First-principles data

formula  space group  functional  remark  electron effective mass [mₑ]
monoclinic GaTe  C2/m  rev-vdW-DF2  -  0.13
Bi4Sb2SeTe8  No. 8  rev-vdW-DF2  doubtful: the gap is so narrow that the bands may be inverted  0.09
Mg3HfTi2N6 (magnesium hafnium titanium nitride)  No. 12  DFT (r2SCAN)  doubtful  0.44
SnTaNbO6  Cm  DFT (r2SCAN)  -  1.05
ordered Hg0.6Zn0.4S  No. 8  DFT (PBEsol)  doubtful: the gap is so narrow that the bands may be inverted  0.04
InAgSe2O8  No. 12  DFT (r2SCAN)  -  0.41
LuLiSeS  No. 1  r2SCAN+rVV10  doubtful  0.42
SiSbTe3  No. 148  optPBE-vdW  -  0.12
Cs2CaCl2I2  I4/mmm  DFT (PBEsol)  -  0.46
molybdenum(VI) tetrachloride oxide  No. 79  rev-vdW-DF2  -  1.79
BaSbO3  No. 12  DFT (PBEsol)  doubtful  0.27
ordered In0.6Al0.4P  No. 8  DFT (r2SCAN)  doubtful: two programs disagree under PBEsol  0.35